| compound | symmetry | system | method | remark | result | lab value |
|---|---|---|---|---|---|---|
| LaCuAl3 | Fmm2, No. 42 | - | HISS | - | N(E) within ~0.4 eV of E_F 0.229 states/eV per atom | - |
| CsNO3 | R3m, No. 160 | - | PBEsol | - | lowest zone-centre optic mode frequency (negative when imaginary) 86.54 cm-1; mean electronic dielectric constant ε_∞ 2.256; static refractive index n(0) averaged over directions 1.502; n_e − n_o -0.185 | CsNO3 (hexagonal, P31): refractive index = 1.55 |
| CdSnZn2Te4 | I-4, No. 82 | under uniaxial strain of -0.75% in the [001] direction | r2SCAN | - | ΔE vs. the undeformed cell 0.099 meV per atom; uniaxial stress (+ tensile, − compressive) -0.122 GPa | - |
| ordered CdSiP0.5Sb0.5As | C2, No. 5 | under uniaxial strain of -1% in the [010] direction | HSE06 | - | calculated E_gap 1.3 eV | - |
| ordered Ga0.625Al0.375P | R3m, No. 160 | - | PET-OMAD-S (machine-learned potential) | - | bulk modulus B_0 80 GPa | - |
| ZnIn2TiO6 | R3 | -4.5% uniaxial strain along [0001], other dimensions held | r2SCANh | - | calculated E_gap 3.8 eV | - |
| LaAgSb | P6_3/mmc, No. 194 | - | r2SCAN | - | electrical resistivity at 300 K 132 μΩ-cm | - |
| MgFeF6 | R-3, No. 148 | ε_biax = +0.8% in the (0001) plane | r2SCAN | doubtful: two programs disagree under PBEsol | magnetic moment per atom 0.5 μB per atom | - |